Relaxed structures from a DFT study of interstitial N near the interface of SiO2 on Si3N4

They can include metastable forms and reference structures, such as a clean host or a free molecule. Learned potentials proposed many of the starting structures, and made any amorphous part.

A periodic cell (H11N81O75Si97), relaxed in r2SCAN:
264
Lattice="11.3 0 0 0 11.3 0 0.0291 0.0511 25.4063" pbc="T T T"
O 6.317 10.173 0.107
Si 6.881 8.651 0.223
N 1.82 6.511 0.316
Si 3.225 9.76 0.269
O 10.506 10.625 0.315
O 9.017 5.932 0.368
N 10.733 7.904 0.406
Si 9.652 2.297 0.679
O 4.998 5.96 0.785
N 4.197 8.398 0.789
N 1.684 9.301 0.841
O 11.099 3.004 0.927
Si 1.161 2.061 1.049
N 3.79 11.181 1.039
Si 6.138 4.846 1.082
Si 5.524 10.952 1.246
N 8.32 3.141 1.274
Si 3.497 3.869 1.302
Si 10.029 6.665 1.398
N 6.285 1.079 1.587
O 2.57 2.581 1.653
N 5.105 3.553 1.709
N 9.28 0.913 1.826
N 6.642 8.002 1.814
Si 1.565 6.186 1.943
Si 10.632 11.163 1.874
N 11.241 5.571 1.972
Si 7.79 1.637 2.055
N 0.676 0.93 2.206
N 2.743 5.007 2.316
Si 5.043 8.454 2.35
N 7.127 5.328 2.431
Si 1.321 9.223 2.543
Si 5.534 2.193 2.699
Si 8.061 3.938 2.786
N 11 9.803 2.844
N 5.213 10.095 2.764
Si 3.76 11.054 2.834
Si 7.419 6.975 2.945
N 9.175 7.164 2.894
H 10.284 9.087 2.923
N 1.526 7.584 3.068
N 7.094 2.586 3.393
Si 11.017 4.684 3.416
H 3.659 6.921 3.464
N 2.385 10.23 3.466
N 4.308 1.293 3.573
N 0.896 3.472 3.717
N 9.53 3.93 3.695
N 4.429 7.535 3.678
Si 0.702 1.741 3.815
Si 2.41 4.27 3.822
H 9.701 1.836 4.103
N 10.48 1.318 4.474
Si 9.702 6.812 4.545
N 11.197 6.064 4.618
N 6.858 7.416 4.578
N 2.435 5.676 4.734
Si 1.391 6.951 4.726
N 1.952 1.167 4.867
N 3.488 3.538 4.935
Si 3.52 1.87 5.035
H 7.537 2.575 5.116
Si 1.894 10.737 5.064
N 8.528 5.631 5.159
Si 5.269 7.267 5.151
Si 9.171 4.112 5.424
N 0.354 10.437 5.715
Si 10.319 0.354 5.822
N 8.197 2.816 5.871
Si 3.368 4.984 5.927
Si 7.822 6.912 5.931
N 9.286 7.879 5.856
N 4.889 5.73 5.998
H 5.632 10.728 6.142
N 3.07 10.134 6.175
H 11.079 4.941 6.346
N 1.906 7.668 6.25
N 8.929 10.765 6.309
N 4.164 1.493 6.586
N 10.363 4.276 6.614
N 5.094 8.326 6.557
Si 3.384 8.539 6.837
Si 4.379 11.072 6.806
Si 9.294 9.166 6.933
N 10.792 0.871 7.355
Si 7.564 2.657 7.417
N 2.409 5.071 7.393
Si 5.809 5.331 7.408
N 7.026 6.614 7.402
Si 0.403 10.667 7.431
N 6.084 3.62 7.51
N 6.848 1.08 7.619
Si 7.924 10.998 7.735
Si 1.92 6.717 7.756
N 7.676 9.25 7.757
Si 4.784 2.462 7.92
Si 6.34 8.186 7.878
N 10.77 9.325 8.002
Si 10.386 3.799 8.227
N 1.638 0.221 8.337
N 0.716 3.113 8.349
N 3.243 7.626 8.34
N 4.26 10.479 8.442
N 8.955 2.832 8.479
Si 0.49 1.474 8.553
N 5.873 1.392 8.737
Si 2.157 3.948 8.674
N 4.946 5.518 8.866
N 0.65 6.919 8.93
N 3.459 2.873 9.026
N 8.672 0.037 9.225
Si 0.286 8.568 9.3
Si 2.769 10.753 9.338
Si 4.361 6.985 9.487
N 5.683 8.106 9.525
Si 5.152 0.119 9.585
Si 9.259 1.605 9.647
N 10.346 4.819 9.595
H 5.34 4.922 9.585
N 1.781 9.447 9.872
N 10.905 1.29 10.037
H 9.45 4.921 10.048
N 1.859 4.82 10.151
Si 0.363 5.708 10.197
N 3.718 0.549 10.445
N 6.363 10.613 10.404
Si 7.889 0.022 10.729
Si 3.22 2.184 10.682
N 10.929 8.692 10.889
Si 5.919 9.056 10.94
H 8.834 7.032 11.031
N 8.298 1.725 11.061
N 3.936 6.493 11.093
O 1.72 1.968 11.294
Si 3.032 5.011 11.379
Si 0.371 1.074 11.532
Si 1.176 9.278 11.46
N 3.798 3.461 11.729
N 11.222 6.248 11.812
Si 10.007 7.532 11.762
O 7.113 8.745 12.014
N 4.515 9.136 11.987
N 0.935 10.807 12.192
N 8.631 10.887 12.264
Si 3.766 7.638 12.373
N 2.043 8.057 12.424
Si 8.946 1.304 12.589
N 10.625 1.764 12.755
O 2.256 5.415 12.773
Si 1.178 6.627 12.923
O 5.546 4.712 13.073
Si 7.436 9.992 13.062
N 6.057 11.096 13.118
Si 4.456 3.508 13.341
N 9.613 8.129 13.328
Si 4.59 10.246 13.364
H 10.253 8.867 13.611
O 3.203 11.075 13.559
O 7.936 1.727 13.801
O 5.294 2.23 13.811
N 4.606 7.043 13.835
Si 1.611 10.789 13.77
O 7.411 6.744 13.93
Si 5.962 5.962 14.006
Si 6.436 1.156 14.093
Si 0.155 2.064 14.253
O 3.321 3.661 14.54
O 0.806 6.868 14.496
Si 8.396 7.926 14.527
O 0.829 0.61 14.587
O 1.302 9.458 14.629
N 7.577 9.446 14.693
N 4.84 9.557 14.95
O 10.281 2.35 15.327
Si 1.983 3.157 15.347
Si 4.45 7.947 15.299
O 6.157 5.192 15.427
Si 1.423 8.061 15.43
O 6.377 0.506 15.588
Si 6.284 10.163 15.696
O 2.951 7.742 15.83
O 9.084 7.72 15.974
O 2.352 1.817 16.265
O 1.311 4.275 16.386
O 5.511 7.419 16.428
Si 6.238 6.009 16.814
Si 10.207 1.991 16.897
O 10.346 5.698 16.879
O 0.71 8.227 16.864
O 8.704 1.515 17.167
O 0.031 0.912 17.295
Si 9.224 6.783 17.281
O 6.166 9.911 17.306
Si 1.64 0.845 17.395
O 7.717 6.18 17.45
Si 0.1 4.616 17.45
O 1.936 10.526 17.465
O 10.525 3.301 17.77
O 5.373 5.141 17.822
Si 1.173 9.214 18.085
O 4.638 2.762 18.371
Si 7.921 1.782 18.547
O 7.226 3.248 18.555
O 6.783 0.701 18.746
O 9.65 7.511 18.68
O 11.076 9.703 18.749
Si 5.807 10.748 18.655
O 4.34 0.124 18.768
O 2.218 1.517 18.757
Si 5.745 3.885 18.753
O 0.604 5.143 18.882
Si 3.789 1.609 19.136
O 2.067 8.348 19.156
Si 9.957 8.853 19.556
O 9.005 1.513 19.708
O 8.543 9.597 19.773
O 6.009 9.839 19.986
O 5.718 4.563 20.216
O 3.841 6.55 20.207
Si 0.735 4.976 20.487
Si 2.504 7.456 20.46
O 3.906 2.095 20.674
O 1.83 3.803 20.701
O 1.32 6.433 20.945
Si 7.366 9.852 20.876
Si 4.832 5.596 21.094
O 10.588 8.752 21.061
Si 8.955 1.006 21.242
O 10.646 4.553 21.273
Si 3.119 3.238 21.502
O 7.664 11.331 21.521
O 10.243 0.088 21.578
O 2.882 8.472 21.678
O 8.948 2.423 22.036
O 3.961 4.545 21.98
O 5.805 6.52 21.975
O 7.29 8.707 22.017
Si 10.841 9.986 22.117
O 1.124 10.286 22.331
Si 10.037 3.562 22.45
O 2.647 2.457 22.809
Si 6.821 7.399 22.87
Si 2.192 9.223 22.923
O 11.278 2.687 22.979
O 8.111 6.496 23.273
O 10.136 9.509 23.486
Si 1.395 2.946 23.671
O 9.345 4.34 23.7
O 1.443 4.63 23.739
O 1.275 8.165 23.752
O 3.687 6.567 23.975
O 3.229 9.84 24.022
Si 8.348 5.383 24.439
N 6.121 7.8 24.381
Si 2.545 5.525 24.549
H 9.563 1.844 24.721
O 1.49 1.889 24.898
O 6.929 4.803 25.018
Si 4.705 7.192 25.113
Si 9.968 9.306 25.072
O 3.369 4.265 25.158
Si 1.085 8.021 25.347
O 8.454 8.907 25.337

A periodic cell (H22N163O150Si194, charge +1), relaxed in HSE06:
529
Lattice="11.3 11.3 0 -11.3 11.3 0 0.0291 0.0511 25.4063" pbc="T T T"
O 6.311 10.144 0.135
Si 6.872 8.624 0.248
Si -4.426 8.663 0.239
O -4.992 10.182 0.156
N 1.793 6.478 0.342
Si 3.221 9.727 0.294
Si -8.082 9.772 0.33
O -0.795 10.613 0.325
O 10.495 10.593 0.336
O -2.289 5.92 0.362
N -0.585 7.892 0.415
O -2.263 17.18 0.359
N 1.803 17.802 0.354
N -0.568 19.176 0.441
Si -1.654 2.27 0.693
Si -1.678 13.561 0.711
O 5.005 5.921 0.804
N -7.102 8.403 0.81
N 4.198 8.369 0.812
O 5 17.256 0.782
O -0.204 2.962 0.95
N 1.681 9.27 0.865
N 1.682 20.596 0.897
O -0.231 14.264 0.962
Si 1.166 2.038 1.073
N 3.783 11.148 1.067
N -7.516 11.177 1.124
Si 1.143 13.347 1.071
Si -5.162 16.098 1.097
Si 6.129 16.128 1.064
N -2.996 3.112 1.274
Si 3.489 3.844 1.346
Si -5.786 10.932 1.309
Si 5.514 10.918 1.27
N -3.006 14.403 1.32
Si 3.482 15.152 1.31
Si -1.285 6.64 1.401
Si -1.278 17.916 1.409
N 6.272 12.348 1.601
N -5.027 12.353 1.661
O -8.738 13.858 1.705
O 2.556 13.865 1.668
N 5.094 14.834 1.699
N -4.664 7.989 1.821
N 6.631 7.972 1.838
N -2.035 12.18 1.849
N 9.273 12.195 1.832
N -6.204 14.823 1.753
Si -0.676 11.14 1.885
Si 10.625 11.143 1.89
N -0.092 5.533 2
Si 1.532 6.148 1.966
N -0.084 16.815 2.014
Si 1.529 17.452 1.97
Si -3.52 12.908 2.112
Si 7.778 12.914 2.059
N 0.684 0.896 2.224
N 0.675 12.2 2.224
N 2.719 4.981 2.349
N 2.723 16.28 2.328
N -4.187 5.303 2.415
Si -6.261 8.436 2.369
Si 5.036 8.427 2.375
N -4.18 16.591 2.441
Si 1.307 9.202 2.56
Si 1.307 20.513 2.589
Si 5.52 13.474 2.694
Si -3.264 3.911 2.781
N -0.312 9.78 2.848
N -6.088 10.067 2.819
N 5.204 10.069 2.791
Si -5.774 13.472 2.759
Si -3.262 15.203 2.829
Si -3.901 6.942 2.94
N -2.146 7.129 2.892
H -1.024 9.063 2.929
Si -7.533 11.034 2.912
Si 3.754 11.032 2.858
N -2.143 18.4 2.902
N -0.315 21.091 2.866
Si -3.899 18.23 2.955
H -1.023 20.37 2.953
N 1.484 7.557 3.076
N 1.47 18.859 3.082
Si -0.318 4.635 3.446
N 7.074 13.865 3.39
H 3.628 6.901 3.473
N -8.909 10.194 3.532
N 2.381 10.2 3.491
N -4.216 13.861 3.453
Si -0.314 15.918 3.463
H 3.631 18.193 3.455
N 4.302 12.582 3.598
N 0.875 3.44 3.747
N -1.809 3.867 3.718
N -6.894 7.498 3.677
N 4.411 7.496 3.694
N -6.983 12.576 3.669
N 0.883 14.727 3.739
Si 0.714 1.707 3.834
Si 0.705 12.999 3.834
N -1.801 15.142 3.757
Si 2.385 15.545 3.83
Si 2.38 4.251 3.857
H -1.572 1.865 4.088
H -1.573 13.171 4.112
N -0.829 1.292 4.451
Si -1.645 6.735 4.527
N -0.833 12.592 4.477
Si -1.643 17.999 4.536
N -0.139 6.014 4.64
N -4.475 7.391 4.57
N 6.834 7.368 4.587
N 2.418 5.679 4.741
Si 1.345 6.929 4.719
N 2.418 16.973 4.713
N -0.135 17.287 4.656
Si 1.342 18.22 4.716
N 1.962 12.445 4.899
N -9.34 12.453 4.919
N 3.422 3.532 5.011
N 3.438 14.829 4.976
N -2.858 5.567 5.107
Si -6.058 7.218 5.145
Si -9.402 10.728 5.111
Si 1.894 10.72 5.079
Si -7.776 13.17 5.131
Si 3.528 13.166 5.068
N -2.857 16.833 5.133
Si 5.251 7.197 5.158
H 7.436 13.758 5.16
H -3.887 13.737 5.282
Si -2.265 4.027 5.431
Si -2.267 15.298 5.475
N 0.325 10.414 5.668
N 0.332 21.716 5.677
N -2.046 7.798 5.841
Si -1.022 11.614 5.804
Si 10.289 11.607 5.772
N -2.032 19.059 5.845
Si -3.518 6.857 5.909
N 8.08 14.004 5.922
Si 3.315 16.293 5.934
Si -3.51 18.132 5.927
Si 3.307 4.995 5.969
N 4.875 5.657 6.029
N -3.223 13.991 6.022
N 4.87 16.974 6.001
N 1.852 7.705 6.214
N 3.09 10.133 6.199
H 5.608 10.676 6.227
N 1.861 18.997 6.202
N -8.233 10.15 6.263
N -2.384 10.699 6.332
N 8.934 10.665 6.256
H -0.45 5 6.351
H -0.45 16.265 6.402
N -6.238 8.278 6.55
H -5.751 10.673 6.493
N -1.123 4.297 6.632
N 5.069 8.269 6.554
N 4.209 12.816 6.63
N -7.125 12.841 6.717
N -1.123 15.559 6.675
Si -7.948 8.523 6.795
Si 3.359 8.52 6.78
Si 4.36 11.105 6.85
Si -2.022 9.087 6.905
Si -2 20.37 6.876
Si -7.035 11.137 7.01
N -0.581 0.845 7.319
N 2.283 16.46 7.343
N 2.276 5.179 7.381
N -4.298 6.564 7.386
Si 0.365 10.617 7.367
N -0.557 12.126 7.353
Si -5.499 16.559 7.44
Si 5.8 16.575 7.403
N -4.293 17.844 7.404
Si 0.347 21.94 7.381
Si 7.482 13.782 7.504
Si -3.809 13.768 7.621
N 6.079 14.845 7.594
Si 1.824 6.803 7.742
N 7.701 9.153 7.728
Si 8.006 10.884 7.728
N -5.218 14.832 7.701
Si 1.826 18.083 7.718
Si -4.981 8.139 7.848
Si 6.335 8.126 7.845
N -3.6 9.163 7.787
Si -3.3 10.895 7.83
N 6.817 12.149 7.851
N -0.549 20.58 7.937
N -0.55 9.286 7.957
N -4.492 12.16 7.993
Si 4.706 13.837 8.01
N 1.661 11.476 8.111
Si -6.628 13.852 8.124
Si -1.054 3.792 8.222
N -9.689 11.505 8.166
N 0.575 3.153 8.267
N 3.162 7.706 8.323
N 0.614 14.424 8.278
Si -1.029 15.04 8.261
N 3.156 18.976 8.319
Si 0.51 1.492 8.421
Si 0.566 12.765 8.408
N -2.383 2.716 8.484
Si 1.941 4.064 8.626
N 4.303 10.784 8.576
N -2.336 13.952 8.596
Si 1.981 15.354 8.595
N -7.11 10.849 8.74
N 4.895 5.537 8.845
N 3.3 14.378 8.834
N 4.915 16.829 8.828
N 0.577 6.971 8.945
N -8.052 14.389 8.903
N 0.57 18.245 8.908
N 8.866 11.168 9.188
Si 5.708 11.646 9.164
Si 0.228 8.614 9.304
Si 2.704 10.874 9.302
N -2.411 11.163 9.302
Si -5.66 11.673 9.278
Si 0.224 19.893 9.28
Si 4.296 7.014 9.427
Si 4.286 18.291 9.422
N -5.712 8.142 9.451
N 5.628 8.129 9.459
Si -8.738 10.964 9.462
N -1.1 4.865 9.56
Si 9.38 12.772 9.578
N 5.156 13.147 9.617
N -1.056 16.117 9.587
H -6.047 16.279 9.61
H 5.302 16.276 9.582
Si -1.818 12.732 9.722
N -6.234 13.16 9.753
N 1.699 9.559 9.86
N 1.664 20.834 9.876
N -0.244 1.286 9.979
H -1.985 4.918 10.039
N -0.105 12.542 10.038
N 1.667 4.839 10.149
N 1.724 16.148 10.106
H -1.941 16.203 10.062
Si 0.215 5.751 10.183
Si 0.252 17.04 10.163
N -4.859 10.646 10.342
N 6.462 10.644 10.283
Si 3.657 13.572 10.33
Si -7.784 13.591 10.439
N 2.642 12.163 10.542
Si 8.041 11.184 10.678
N -8.935 12.282 10.7
Si -5.514 9.128 10.835
Si 5.892 9.123 10.828
Si -3.273 11.168 10.763
H -2.505 7.093 10.943
N -0.405 8.727 10.907
N -0.44 19.951 10.857
N 3.835 6.486 11.014
N 8.398 12.889 10.964
N 3.851 17.741 11.016
H -2.539 18.295 10.995
Si 1.045 12.1 11.198
N -2.746 12.851 11.151
Si 2.878 5.032 11.329
Si 2.911 16.282 11.318
Si 0.588 0.857 11.389
Si 1.169 9.232 11.457
Si 1.113 20.49 11.459
Si -1.366 7.561 11.746
N 3.557 14.67 11.684
N -7.722 14.788 11.721
Si -1.368 18.804 11.724
N -0.162 6.287 11.813
N -0.164 17.527 11.798
O -4.382 8.677 11.937
O 7.076 8.753 11.91
N -6.938 9.117 11.88
N 4.498 9.131 11.896
O 0.397 14.609 12.048
N 8.693 10.792 12.247
Si 3.764 7.614 12.304
N -10.471 10.65 12.271
N 0.964 10.741 12.26
Si 3.694 18.877 12.296
N 2.034 8.049 12.404
N -2.826 10.731 12.378
N 1.976 19.276 12.398
Si 9.014 12.514 12.493
N 0.687 13.537 12.472
N -0.578 1.612 12.611
O 2.178 16.666 12.738
O 2.195 5.451 12.757
Si -2.622 12.399 12.766
Si 1.119 6.645 12.911
Si 1.093 17.875 12.916
Si -4.091 9.853 13.049
Si 7.457 9.931 13.01
N 6.095 11.051 13.027
O -5.742 15.922 13.012
N -5.434 10.977 13.061
O 5.293 15.904 13.075
N -1.827 8.114 13.3
Si -6.882 10.133 13.318
Si 4.655 10.189 13.289
Si 4.232 14.674 13.329
Si -6.943 14.83 13.297
N -1.736 19.434 13.272
O -8.204 11.023 13.542
O 3.305 11.066 13.458
H -1.152 20.235 13.485
H -1.255 8.899 13.591
O -1.281 12.621 13.634
O 7.925 13.009 13.634
N -6.752 6.984 13.743
N 4.651 7.008 13.734
O -3.757 13.022 13.723
O -6.34 13.392 13.66
O 5.191 13.45 13.747
Si -9.766 10.688 13.818
Si 1.768 10.711 13.767
Si -5.446 5.854 13.948
O -3.982 6.625 13.863
Si -5.315 17.193 13.929
O -3.87 17.992 13.873
Si -5.193 12.357 14.026
Si 6.43 12.439 13.976
Si 0.041 1.879 14.158
O 1.125 3.063 14.211
Si 0.119 13.08 14.184
O 0.782 6.912 14.483
Si -3.037 7.833 14.488
O 3 14.728 14.497
O 0.736 18.107 14.495
Si -2.905 19.182 14.495
O -10.49 11.837 14.647
O 1.141 11.938 14.575
O 3.475 3.852 14.659
N -3.927 9.312 14.661
N 7.568 9.395 14.653
O 1.443 9.45 14.681
O 1.305 20.657 14.677
N -6.641 9.445 14.902
N 4.857 9.514 14.876
O -1.104 2.172 15.239
Si -6.926 7.819 15.239
Si 4.513 7.891 15.215
Si 1.502 8.02 15.439
N 0.194 14.168 15.43
O -5.116 16.443 15.361
O 6.08 16.384 15.364
Si 2.155 3.305 15.451
O -5.182 11.704 15.514
O 6.4 11.788 15.475
Si 1.397 19.256 15.461
Si -5.202 10.055 15.64
Si 6.284 10.153 15.639
O 3.027 7.634 15.767
Si 1.959 14.508 15.776
O 2.907 18.826 15.803
O -2.298 7.672 15.915
O -2.142 18.961 15.903
O -8.928 13.177 16.244
O -5.808 7.32 16.324
O 5.617 7.397 16.315
O 1.427 4.359 16.484
O 2.45 13.144 16.529
Si -5.08 5.918 16.742
O 1.7 15.823 16.724
Si -4.975 17.283 16.73
Si -1.091 1.969 16.839
O -0.902 5.755 16.856
O 0.821 8.197 16.878
Si -0.644 13.589 16.917
O 0.769 19.494 16.925
O -2.238 13.309 16.952
O -0.807 17.014 16.957
Si -2.106 6.757 17.235
O -5.245 9.807 17.239
O 6.121 9.939 17.25
O 8.727 12.805 17.198
O 0.075 0.961 17.297
O -3.482 17.417 17.342
Si -1.997 18.076 17.25
Si 0.124 4.654 17.442
O -3.59 6.083 17.356
Si -9.619 12.174 17.376
O 0.117 12.235 17.353
O -9.346 10.546 17.47
O -0.781 3.34 17.599
O 1.988 10.495 17.569
Si 1.712 12.103 17.587
Si 0.36 16.136 17.652
O 5.371 16.373 17.778
O -5.821 16.483 17.8
O -0.303 14.708 18.006
Si 1.226 9.159 18.132
Si 1.209 20.532 18.118
O -4.195 11.917 18.216
Si -3.177 13.146 18.299
O -6.646 14.178 18.375
Si -5.342 10.828 18.5
O 4.63 14.05 18.456
O -4.028 14.515 18.495
O -1.719 7.501 18.635
Si 5.828 10.73 18.644
Si 7.942 13.066 18.574
O 7.222 14.518 18.595
O -1.662 18.847 18.643
O -0.196 9.621 18.743
O -6.754 11.585 18.664
O 6.825 11.961 18.728
O -9 12.819 18.726
Si -5.469 15.225 18.734
O 4.382 11.427 18.843
Si 5.752 15.176 18.779
O -0.205 21.008 18.751
O 0.54 5.106 18.919
O 2.243 12.732 18.979
Si -7.439 12.974 19.106
O 0.704 16.779 19.066
O 2.107 8.299 19.197
O 2.09 19.708 19.232
Si 3.832 12.894 19.265
Si -1.341 8.806 19.546
O -2.194 12.777 19.526
Si -1.326 20.16 19.556
O 9.011 12.807 19.745
O -2.726 9.586 19.764
O 8.563 9.593 19.795
O 6.041 9.789 19.947
O -5.198 10.008 19.891
O 3.872 6.515 20.228
O -5.481 15.893 20.199
O 5.738 15.931 20.199
O 3.877 17.926 20.25
Si 0.739 4.94 20.512
Si 2.535 7.407 20.501
Si 0.833 16.42 20.644
Si 2.567 18.852 20.552
O 1.852 3.782 20.697
O -7.36 13.386 20.662
O 1.901 15.201 20.74
Si -3.897 9.917 20.842
O 3.975 13.433 20.777
Si 7.369 9.829 20.879
O 1.341 6.39 20.957
Si 4.884 5.568 21.094
O -0.721 8.717 21.056
Si -2.25 12.333 21.088
Si 4.87 16.949 21.107
O -0.697 20.045 21.06
O 1.437 17.839 21.171
O -0.64 4.514 21.298
Si 8.943 12.283 21.273
O -3.569 11.416 21.416
O -0.572 15.958 21.353
Si 3.139 3.212 21.497
O 7.641 11.314 21.52
O -1.012 11.369 21.495
O 10.213 11.353 21.621
Si 3.168 14.596 21.56
O 2.894 8.421 21.722
O -8.339 8.592 21.74
O -2.244 13.769 21.839
O 4.02 4.495 21.952
O 5.816 6.499 22.002
O -5.451 6.57 21.971
O 7.278 8.691 22.025
O -4.045 8.794 22.004
O 4.031 15.891 22.012
Si -0.454 9.969 22.094
O 8.953 13.694 22.072
Si -0.469 21.257 22.147
O 1.131 10.239 22.317
O -10.198 10.291 22.373
Si -1.229 14.891 22.428
Si -1.266 3.542 22.477
O -8.656 13.736 22.798
O 2.66 13.814 22.849
Si 6.823 7.385 22.89
Si -4.467 7.467 22.873
Si 2.189 9.19 22.947
O -0.026 2.684 23.035
Si -9.094 9.281 22.985
O -0.013 14.006 22.994
O -3.185 6.557 23.289
O -3.192 17.781 23.296
O -1.161 9.533 23.479
O -1.168 20.755 23.51
Si 1.412 2.934 23.685
O -1.987 4.359 23.676
O 1.473 4.611 23.743
Si 1.394 14.274 23.701
O -2.009 15.59 23.667
O 1.264 8.148 23.781
O 1.433 15.954 23.767
O 1.313 19.499 23.809
O 3.685 6.536 24.017
O 3.215 9.816 24.049
O 3.675 17.882 24.007
O -8.086 9.918 24.091
Si -2.966 5.405 24.425
N -5.187 7.832 24.386
N 6.12 7.776 24.403
Si -2.962 16.647 24.441
Si 2.546 5.5 24.588
Si 2.54 16.839 24.581
H -1.74 1.832 24.729
H -1.772 13.132 24.744
O 1.524 1.896 24.924
O 1.477 13.209 24.917
O -4.377 4.807 25.003
O -4.371 16.063 25.036
Si -6.591 7.203 25.128
Si 4.712 7.159 25.143
Si -1.336 9.303 25.067
Si -1.339 20.57 25.1
O 3.356 4.238 25.204
O 3.352 15.566 25.173
O -2.856 8.924 25.33
Si 1.072 7.996 25.372
O 8.447 8.875 25.372
Si 1.088 19.323 25.395
